First-principles data

1. NH-terminated TiN(111) (a full NH monolayer on the sites of the next N layer), reaction Mo(CO)6 → Mo(CO)5* + CO, 0.93 nm² supercell: r²SCAN+rVV10 Mo-C distance at the transition state (a bond that the reaction breaks) 3.34 Å, lower bound on the transition state's imaginary frequency 65 cm-1, zero-point correction to the transition-state energy (relative to the separated reactants) -0.06 eV
2. bare NiSi(010), in the setting Pnma, whose b is the shortest axis, reaction Mo(CO)6 → Mo(CO)5* + CO*, 1.13 nm² cell: r²SCAN+rVV10 (remark: the slab has a lower form) Mo-C distance at the transition state (a bond that the reaction breaks) 2.10 Å, lower bound on the transition state's imaginary frequency 50 cm-1